First-principles data

(11$\bar{2}$0) rhombohedral CuSiAsS surface (R3m, No. 160), 3.8 Å slab / DFT-PBEsol / computed energy band gap 1.2 eV
tetragonal Li$_{2}$CuAsS$_{4}$ (I$\bar{4}$2m, No. 121), substitutional oxygen on the sulfur site (OS), 1 of 20 replaced / MACE-MPA-0 (machine-learned potential) / substitution energy -1.9 eV